Calculated properties

S₂TeV (space group P2/m) was studied in r2SCAN+rVV10, where its distance between the nearest vanadium and sulfur atoms equals 2.34 Å and its first-neighbor distance r(Te–Te) equals 2.81 Å.
CClSr (space group C2/m) was studied in r2SCAN, where its first-neighbor distance r(C–C) equals 1.25 Å, its distance between the nearest strontium and carbon atoms equals 2.78 Å and its distance between the nearest strontium and chlorine atoms equals 2.93 Å.
Within r2SCAN, strontium iridium palladium antimonide (Sr₂IrPd₃Sb₄) (space group P4̄m2) is found to have a distance between the nearest palladium and antimony atoms of 2.64 Å, a distance between the nearest iridium and antimony atoms of 2.67 Å and a distance between the nearest strontium and iridium atoms of 3.50 Å.
Within r2SCAN, the La-Rh-Pt-Al compound La₂RhPt₃Al₄ (space group P4̄m2) is found to have a distance between the nearest platinum and aluminum atoms of 2.50 Å, a distance between the nearest rhodium and aluminum atoms of 2.50 Å and a distance between the nearest lanthanum and platinum atoms of 3.29 Å.